Computed values

[r²SCAN+rVV10] amorphous Si3N4 with 4.3 NH2 and 4.3 NH per nm², reaction N-H* + LaCp3 → N-La(C5H5)2* + CpH (LaCp3 = tris(cyclopentadienyl)lanthanum), 1.16 nm² cell (remark: not checked against measurements; its edge-sharing tetrahedra may be unusually reactive; one patch of a glass that a learned potential made; the slab has a lower form): ΔEr for forming the adsorbed products from the non-interacting reactants = -0.79 eV, reaction energy from the separated reactants to the separated products = -0.22 eV, reaction energy for desorption of the gaseous product = 0.58 eV
[r²SCAN + Landauer transport] Σ5 (210)[001] symmetrical tilt grain boundary of CsCl-type NiAl with interstitial hydrogen, areal solute density 2.73 atoms/nm² (remark: this method missed its lab check on pure metals' clean boundaries; may not be converged): added area-specific resistance vs. the undoped boundary = 0.043 fΩ m², resistance–area product (RA) = 0.860 fΩ m², mean electron reflection probability = 46.7 %, area-normalised Landauer conductance, G/A = 0.5430 ×10¹⁵ S/m²
[DD-PBE0 on HSE06 geometries] α-aluminum(III) oxide, substitutional nitrogen impurity at the oxygen site, defect charge +2, electron spin 1/2, point symmetry ~C1: N↑ − N↓ summed over all Al atoms = 0.02 electrons, N↑ − N↓ summed over all N atoms = 0.75 electrons, N↑ − N↓ summed over all O atoms = 0.23 electrons
[rev-vdW-DF2] carbon-depositing step CH3C(C)CHC(C)CH3* → CH3C(C)CHCCH3* + C* on the (0001) face of ruthenium (remark: this method missed its lab check): activation energy from the adsorbed reactant = 1.65 eV
[RPBE on rescaled r²SCAN geometries] MoP (molybdenum monophosphide) (space group P-6m2, #187), unsupported 0.84-nm-thick nanosheet with (10-10) faces, made, 6 atomic layers thick, inequivalent surfaces, P-terminated top covered by an ordered hydrogen overlayer at 9.7 atoms nm⁻² (remark: this method missed its lab check on elements' work functions): work function Φ averaged over both faces = 3.98 eV
[LAK on r²SCAN geometries] low-density a-InGaZnO4 (ρ = 4.75 g/cm³), 24 Ga atoms, sample 4, generated by quenching, no defect introduced (remark: such values missed their lab check; a learned potential made the glass): average magnitude of the ⁷¹Ga quadrupole coupling constant C_Q over all Ga atoms = 18.7 MHz, mean gallium-71 quadrupolar coupling magnitude C_Q for the 22 atoms with 4 oxygen nearest neighbours = 19.2 MHz
[r²SCAN with a full core hole] In-Ga-Zn oxide (amorphous, 2:1:1 metal atomic ratio), O atom (neighbours Zn at 1.93 Å (which has 4 O), In at 2.09 Å (4 O), In at 2.29 Å (5 O), Zn at 2.42 Å (5 O); 2.71 Å from the defect) at an O vacancy (charge +2; the missing O was bonded to 2 In and 1 Ga; nearest metals In at 2.2 Å, Ga at 2.7 Å, Zn at 2.7 Å, In at 2.7 Å and Zn at 3.0 Å), smeared by 1 eV, energy axis anchored to the peak position measured for ZnO (remark: not checked against measurements; a learned potential made the glass): σ_peak (O K-edge absorption, 1st of 4 peaks) = 0.89 Mb, O K-edge XAS peak cross-section (peak 2 of 4) = 0.53 Mb, σ_peak (O K-edge XAS, peak 3 of 4) = 0.51 Mb, σ_abs at the 4th of 4 O K-edge maxima = 0.47 Mb
[RPBE//rev-vdW-DF2] dissociation of adsorbed AlH3Cl into adsorbed AlH3 and Cl on Cu(111): activation energy from the adsorbed reactant = 0.83 eV
[transition-state theory on r²SCAN+rVV10] H-covered Si(001)-2×1, strained by +1.5% in its plane, reaction PH3(g) + H* → PH2* + H2(g) (exchange with a surface group; the two bonds swap partners) at a surface Si atom, 2.44 nm² cell (remark: not checked against measurements): log10 of the number of barrier crossings per second per free site from the gas at 1 Torr, 400 °C = -11.4, log10 of the number of barrier crossings per second per free site from the gas at 1 Torr, 600 °C = -8.0, log10 of the number of barrier crossings per second per free site from the gas at 1 Torr, 800 °C = -5.9, log10 of the number of barrier crossings per second per free site from the gas at 1 Torr, 1000 °C = -4.4, log10[k(400 °C)/s⁻¹], starting from the adsorbed state = -3.3
[LAK on r²SCAN geometries] Ga2O3 in the amorphous phase, Ga atom (bonded to 5 O; to 4 O without the defect; 3.18 Å from the defect) at an O vacancy holding one H (charge -1; as H on metal; the missing O was bonded to 4 Ga; nearest metals Ga at 1.9 Å, Ga at 2.1 Å, Ga at 2.2 Å, Ga at 2.3 Å and Ga at 3.2 Å) (remark: such values missed their lab check; a learned potential made the glass; metals trap two of the electrons, and in HSE06 such forms are almost never as stable as charge +1): ⁷¹Ga C_Q = -18.0 MHz
[RPBE ΔSCF on r²SCAN+rVV10 geometries] bare Ir(111), N atom (bonded to 2 C and Sn, and to Ir of the surface; one of 2 alike) of intact adsorbed Sn(NMe2)4, coverage 0.98 per nm² (remark: its lab check passed, but had no case like this; partly dissociated, with a bond stretched by over 18%; at best metastable, as a reacted form is lower): N 1s core-level binding energy relative to EF (calibrated against one experimental peak) = 397.77 eV
[rev-vdW-DF2] GaEt3 adsorbed on bare Ti(0001), coverage 0.84 per nm², reacted: split into GaC2H5 (on Ti), 2 × C2H2 (on Ti) and 6 × H (on Ti), 2 Ga-C and 6 C-H bonds opened (remark: the same calculation in r2SCAN+rVV10 missed its lab check; the program warned about an electronic state; other products may be lower): reactive adsorption energy from the gas (negative if exothermic) = -9.90 eV